The recoil ejection of H2O from the surface of rearranged form of amorphous HfO2 with F, then modified (added HF: 1.7 per nm²) (kick along the outward normal to the group H2O as a whole, which has 1 O-Hf bond to the surface and whose O lies 0.58 Å below the highest atom, 1.19 nm² cell at 0 K, one trajectory after a recoil of 1.717 eV) was studied in r2SCAN molecular dynamics (remark: may be off, as the trajectory didn't conserve energy well; a learned potential made the glass), where its maximum retarding force on the recoiling H2O fragment equals 1.19 eV/Å, its outward normal displacement Δz of H2O at the force maximum equals 0.48 angstrom, its polar angle of the H2O flight direction upon escape from the surface equals 12 degrees, its E∥ of H2O as it clears the surface equals 0.02 eV, its kinetic part of the H2O rovibrational energy at escape equals 0.00 eV and its E_kin of the slab at the instant the ejected H2O clears the surface equals 0.19 eV.
Within r²SCAN, the (Hf_{Si} + O_{i}) complex in beta-silicon nitride (total spin moment of 0 μB in the 0 charge state and 1 μB in the -1 charge state) (remark: a lower electronic state was found; one charge is never the lowest (negative U); such values missed their lab check) is found to have a relaxation energy in charge state 0, from the equilibrium geometry of charge state -1 of 2.00 eV and a relaxation energy in charge state -1, from the equilibrium geometry of charge state 0 of 3.11 eV.